Simulation summary

With RPBE on rescaled rev-vdW-DF2 geometries, we obtain for B replacing one Si atom at a depth of 3.1 Å in Ni-terminated δ-Ni₂Si(100) (lattice constants ordered b < a < c) (remark: the same calculation in rev-vdW-DF2 missed its lab check on pure metals; the clean slab may be magnetic) an energy change on replacing one silicon atom with boron drawn from gaseous BH₃ less 3/2 H₂, the removed atom going to solid silicon of 0.52 eV.

Calculations on the reaction Ru(EtCp)(NC4H4) → Ru(EtCp)* + NC4H4* (Ru(EtCp)(NC4H4) = (ethylcyclopentadienyl)(pyrrolyl)ruthenium) on clean Ru(0001) (1.01 nm² supercell) with RPBE//r²SCAN+rVV10 (remark: r2SCAN+rVV10 missed its lab check on barriers; a higher saddle may lie on the way; crowded by its periodic images) yield an ETS relative to the separated reactants of -0.62 eV.

Calculations on substitutional defect B_Se in an unsupported 2H-WSe₂ sheet one monolayer thick with dielectric-dependent range-separated hybrid r²SCAN yield a favored charge state with the Fermi energy at the gap centre of -1 e, a largest stable q (signed) of 1 e and a most negative stable charge state of -1 e.

With HISS, we obtain for interstitial H near the interface of amorphous ZrO2 on amorphous Al2O3 (2.8 Å into the amorphous ZrO2 from interface 1, bonded to 1 O at charge +1, bonded to 2 Zr at charge -1, Fermi level at the VBM of amorphous ZrO2, against H2 molecules) (remark: one site in one model; the H stays a proton, with its electrons on the stack's own atoms; not checked against measurements) a defect formation energy E_f for q = 0 of 1.23 eV.

Calculations on SiO_ads on rhodium (211) with optB88-vdW//rev-vdW-DF2 (remark: the same calculation in rev-vdW-DF2 missed its lab check) yield an adsorption energy E_ads (negative = bound) of -3.77 eV and a formation energy relative to H₂O(g), SiH₄(g) and H₂(g) of -2.55 eV.

Calculations on slip by 1/2[1-10] on (111) in AsIn (F4̄3m, cubic) (shuffle-type slip, interplanar direction compressed by 3%, energy counted with the work against the fixed normal stress) with HSE06 on r²SCAN geometries (remark: not checked against measurements; the cell has little or no gap) yield a γ_usf, relaxed parallel as well as perpendicular to the slip plane of 765 mJ/m².

Calculations on the V(NH₂)₃ + O channel of gas-phase VO(NH₂)₃ dissociation with r²SCAN-D4//ωB97X-D3(BJ) (remark: not checked against measurements) yield a BDE(0 K) of 6.81 eV.

With PBE0-D3(BJ)//ωB97X-D3(BJ), we obtain for gaseous CdBr2 (name: cadmium dibromide) (remark: not checked against measurements) an adiabatic ionization energy (AIE) of 10.25 eV, an electron affinity (vertical) of 0.75 eV, an EA_adiab of 1.59 eV and a vertical detachment energy of the anion of 2.57 eV.

With ωB97M-V//ωB97X-D3(BJ), we obtain for the gas-phase dissociation MoMeF5⁻ → MoF5⁻ + CH3 (remark: not checked against measurements) an E_diss at 0 K of 1.31 eV.

Calculations on an O atom (bonded to 3 In and 1 Zn; 3.89 Å from the defect) at interstitial H (charge -1; as a hydroxyl; nearest metals In at 2.7 Å, In at 2.8 Å, In at 2.9 Å, In at 3.0 Å and Zn at 3.1 Å) in a-In–Ga–Zn–O with cation ratio In:Ga:Zn = 3:1:1 with DFT-r2SCAN (remark: not checked against measurements; a learned potential made the glass; metals trap two of the electrons, and in HSE06 such forms are almost never as stable as charge +1; includes a lasting rearrangement of the glass; without the cell's charged background, about 0.2 eV higher per unit of positive charge; with the core hole its sign may differ) yield an initial-state O 1s core-level shift (CLS) from the mean O binding energy in the defect-free film of -0.24 eV and a ΔEB(O 1s, initial state) with respect to the same site in the defect-free cell of -0.03 eV.

With rev-vdW-DF2//r²SCAN+rVV10, we obtain for the removal of one surface atom as Pt(g) on initially bare Pt(110), after adsorbing 4.6 Cl per nm² (0.87 nm² cell) (remark: not checked against measurements; an upper bound) a minimum removal energy over the sites sampled, any ligands coming from the surface of 6.12 eV.

Calculations on interstitial C in alpha-Al2O3 (R-3c) (net spin 0 μB at charge +4 and 1 μB at charge +3, in a metastable form at charge +4) with DFT-r2SCAN (remark: the same atoms are lower as another defect; an unsure charge correction; such barriers missed their lab check, and real ones can be far lower) yield a Marcus barrier for conduction-band electron capture by the +4 charge state of 2.05 eV, a classical barrier for hole capture at charge state +3 (configuration-coordinate diagram) of 0.15 eV and a Marcus barrier for valence-band hole capture by the +3 charge state of 0.15 eV.

Calculations on the aqueous conversion of [Au(C2H3N3)(OH)] (linear, singlet, ligand bound by 1 ring N, protonated at ring N) to [Au(C2H2N3)(H2O)] (linear, singlet, ligand bound by 1 ring N) (balanced by liquid water; ligand, in any protonation state: 1,2,4-triazole) with PBE0-D3(BJ)/SMD//B3LYP-D4 with no outer waters (remark: not checked against measurements) yield a change in standard Gibbs free energy at 25 °C of 9.1 kJ/mol.

With HSE06 on r²SCAN geometries, we obtain for a Ga atom (with a share of the trapped electrons; neighbours O at 1.87, 1.88 and 1.92 Å; nearest metal In at 2.54 Å; 1.44 Å from the defect) at an O vacancy (charge 0; the missing O was bonded to 1 In and 2 Ga; nearest metals Ga at 1.4 Å, Ga at 2.0 Å, In at 2.1 Å, Ga at 3.4 Å and Ga at 3.4 Å) in amorphous In-Ga oxide (In:Ga = 1:2) (remark: such values missed their lab check; a learned potential made the glass) a ⁷¹Ga quadrupole coupling constant (C_Q) of -16.6 MHz and an EFG tensor asymmetry of 0.88.

Calculations on the reaction C3H8(g) → CH(CH3)2* + H* (dissociative adsorption; CH(CH3)2 goes to the Si atom and H to the C atom) at an atom of a step's edge and a top atom bonded to it (bare C and bare Si) on otherwise H-covered 4H-SiC(0001) with bilayer steps (2.62 nm² cell) with transition-state theory on HSE06-D3(BJ)//r²SCAN+rVV10 (remark: r2SCAN+rVV10 missed its lab check on barriers) yield a log10[k(1100 °C)/s⁻¹], starting from the adsorbed state of 9.2, a log10[k(1350 °C)/s⁻¹], starting from the adsorbed state of 9.8 and a log10[k(1600 °C)/s⁻¹], starting from the adsorbed state of 10.3.

With PBE0-D3(BJ)/SMD//B3LYP-D4 with no outer waters, we obtain for the formation of [Ta(C₂O₄)(OH)₃(H₂O)] from [TaO(OH)₃(H₂O)₂] and C₂H₂O₄ in aqueous solution with release of 2 H₂O (ligand, in any protonation state: oxalate) (remark: not checked against measurements, and ωB97M-V/SMD's mean absolute error on binding constants is 8.1 log units) a log Keq at 25 °C of 13.6.

Calculations on an interstitial O₂ molecule in a-InGaO with In:Ga = 3:1 (void-adjacent site where it sits as triplet O₂ in charge state 0, neither O bonded to a metal) with DFT-r2SCAN (remark: a learned potential made the glass; not checked against measurements, and a related check on crystals missed; one site in one model) yield a trap depth Ec − Et (0/2-) of 0.14 eV, a trap depth Ec − Et (0/-) of 0.10 eV and a trap depth Ec − Et (-/2-) of 0.18 eV.

With transition-state theory on HSE06-D3(BJ)//r²SCAN+rVV10, we obtain for the reaction F* + H* → HF(g) (recombinative desorption) at the two atoms of one dimer (Ge-F and Ge-H) on otherwise H-passivated Si(001)-2×1 surface (2.36 nm² surface cell) (remark: r2SCAN+rVV10 missed its lab check on barriers) a log10 of k in 1/s for the activated step at a temperature of 400 °C of -0.4, a log10 of k in 1/s for the activated step at a temperature of 600 °C of 2.7, a log10 of k in 1/s for the activated step at a temperature of 800 °C of 4.7 and a log10 of k in 1/s for the activated step at a temperature of 1000 °C of 6.0.

Calculations on a freestanding HfO₂ membrane with (101) faces and 3 cation layers, derived from the tetragonal P42/nmc polymorph (indexing cell: 3.6 × 3.6 × 5.2 Å, in-plane lattice: relaxed, reference area: as cut, surfaces: bare) with HSE06 on r²SCAN+rVV10 geometries (remark: not checked against measurements) yield an E(parent bulk) − E(monoclinic P21/c bulk) of 154.7 meV per cation.

With B2GP-PLYP-D3(BJ)//ωB97X-D3(BJ), we obtain for the gas-phase dissociation BCl2(dmae) → BCl2 + dmae (dmae: 2-dimethylaminoethoxo) (remark: not checked against measurements) a BDE(0 K) of 6.41 eV.

With ωB97M-V//ωB97X-D3(BJ), we obtain for gaseous TeHMe (name: hydrido(methyl)tellurium) a cation energy change on optimisation from the neutral molecule's geometry of -0.01 eV.

Calculations on wz-AlN with a cation-site In concentration of 41.7% (zero stress, single Al₂₈In₂₀N₄₈ SQS, monodomain state) with DFT-r2SCAN (remark: not checked against measurements) yield a stiffness coefficient C11 of 308 GPa, a stiffness coefficient C12 of 124 GPa, a stiffness coefficient C13 of 101 GPa, a stiffness coefficient C33 of 318 GPa and a stiffness coefficient C44 of 83 GPa.

Calculations on a vacuum-separated ZrO₂ (100) slab containing 6 cation planes and constructed from the antipolar orthorhombic structure (space group Pbca) (indices in the a, b, c = 10.1, 5.3, 5.1 Å setting, adsorbate-free) with HSE06 on r²SCAN+rVV10 geometries (remark: not checked against measurements; the k-mesh can miss a band edge) yield a bulk-referenced electron affinity (average of the two surfaces) of 3.05 eV.

With ωB97M-V/SMD//B3LYP-D4, we obtain for the hydrolysis of the Ge–H bond in the germanium cluster model GeH(GeH₃)₂–H in aqueous solution (direct reaction in pure water with 2 more waters included explicitly, no intermediate adduct) (remark: this method missed its lab check; the change with temperature is unreliable; ωB97M-V's barriers for Ge and SiGe are far above those from measured etch rates) a Gibbs free energy of activation ΔG‡ at 80 °C for the greatest climb from the reactants or any previously reached minimum of 223.9 kJ/mol, a base-10 logarithm of the per-bond Eyring rate (s⁻¹) in neat water at 80 °C of -20.3, a Gibbs free energy of activation ΔG‡ at 160 °C for the greatest climb from the reactants or any previously reached minimum of 237.2 kJ/mol and a base-10 logarithm of the per-bond Eyring rate (s⁻¹) in neat water at 160 °C of -15.7.

Calculations on the vanadium–yttrium neutral-atom pair in isolation (lowest electronic state found, unrestricted calculation) with scalar-relativistic r²SCAN yield a number of spin-up minus spin-down electrons with the atoms 0.25 Å apart of 0.00, a number of spin-up minus spin-down electrons with the atoms 0.3 Å apart of 0.00, a number of spin-up minus spin-down electrons with the atoms 0.35 Å apart of 4, a number of spin-up minus spin-down electrons with the atoms 0.4 Å apart of 4, a number of spin-up minus spin-down electrons with the atoms 0.45 Å apart of 4 and a number of spin-up minus spin-down electrons with the atoms 0.5 Å apart of 0.00.

Calculations on an O atom (bonded to 1 In, 1 Ga and 2 Zn; 2.97 Å from the defect) at an O vacancy (charge +2; the missing O was bonded to 1 Ga and 2 Zn; nearest metals Zn at 2.4 Å, Ga at 2.5 Å, Zn at 2.7 Å, Zn at 3.0 Å and Zn at 3.4 Å) in a-In–Ga–Zn–O with cation ratio In:Ga:Zn = 5:1:3 with HSE06 on r²SCAN geometries (remark: such values missed their lab check; a learned potential made the glass; includes a lasting rearrangement of the glass) yield a ¹⁷O quadrupole coupling C_Q (eQV_zz/h) of -1.94 MHz.

With harmonic transition-state theory on optB88-vdW//rev-vdW-DF2, we obtain for SiCl₂OC(CH₃)(CHC(CH₃)(O))* → SiClOC(CH₃)(CHC(CH₃)(O))* + Cl* on Co/Si-terminated CoSi(100) (remark: the same calculation in rev-vdW-DF2 missed its lab check on barriers) a lg(k_fwd/s⁻¹) at 200 °C of 9.0, a lg(k_fwd/s⁻¹) at 300 °C of 9.7, a lg(k_fwd/s⁻¹) at 400 °C of 10.2 and a log10 of the reverse rate constant in s⁻¹ at 300 °C, per site at unit coverages of 12.9.

With DFT-r2SCAN, we obtain for an In atom (bonded to 6 O; 3.19 Å from the defect) at interstitial H (charge -1; as H on metal; nearest metals Ga at 1.6 Å, Ga at 2.9 Å, Ga at 3.1 Å, In at 3.2 Å and In at 3.2 Å) in a-In–Ga–Zn–O with cation ratio In:Ga:Zn = 1:4:1 (remark: such values missed their lab check, which had only other elements; a learned potential made the glass; usually not the lowest form at this charge; includes a lasting rearrangement of the glass) a ¹¹⁵In NQCC (C_Q) of 76 MHz and an EFG tensor asymmetry of 0.77.

Calculations on P on Si's site in TiSi2 (Fddd) (with a the shortest axis and c the longest) with r²SCAN + defect scattering theory (remark: not checked against measurements) yield an orientationally averaged specific residual resistivity (dilute limit) of 1.62 μΩ cm per at.%, a Δρ0,a/c in the dilute limit of 1.50 μΩ cm per at.%, a Δρ0,b/c in the dilute limit of 1.81 μΩ cm per at.% and a c-axis residual resistivity per atomic percent in the dilute limit of 1.56 μΩ cm per at.%.

With scalar-relativistic r²SCAN, we obtain for the krypton–silver neutral-atom pair in isolation (lowest state found, V(r)/(Z_1Z_2e²/4πε_0r)) (remark: not checked against measurements) a Coulomb screening function at an internuclear distance of 1.3 Å of 0.00280, a Coulomb screening function at an internuclear distance of 1.4 Å of 0.00200, a Coulomb screening function at an internuclear distance of 1.5 Å of 0.00142, a Coulomb screening function at an internuclear distance of 1.6 Å of 0.00101, a Coulomb screening function at an internuclear distance of 1.8 Å of 0.000501 and a Coulomb screening function at an internuclear distance of 2 Å of 0.000247.

With r²SCAN-D4/SMD//B3LYP-D4 with no outer waters, we obtain for the aqueous conversion of [Mg(NH2OH)(OH)(H2O)4]⁺ (octahedral, singlet, ligand bound by 1 amine N, protonated at O on N) to [Mg(NH2OH)(OH)(H2O)3]⁺ (trigonal bipyramidal, singlet, ligand bound by 1 O on N, protonated at amine N) (balanced by liquid water; ligand, in any protonation state: hydroxylamine) (remark: not checked against measurements) a change in standard Gibbs free energy at 25 °C of 20.0 kJ/mol.

Calculations on a Te_Si center in Si (spin state with total moment 0 μB for defect charge +2 and 1 μB for defect charge +1) with DFT-r2SCAN (remark: such energies were too low in their lab check) yield a vertical emission energy for recombination of a conduction band electron with the defect in charge state +2 of 0.36 eV, a vertical absorption energy for exciting an electron from the defect at charge +1 to the conduction band of 0.41 eV, a vertical emission energy for radiative hole capture at charge state +1 of 0.37 eV and an E_abs for hole photoemission to the valence band from q = +2 (vertical) of 0.42 eV.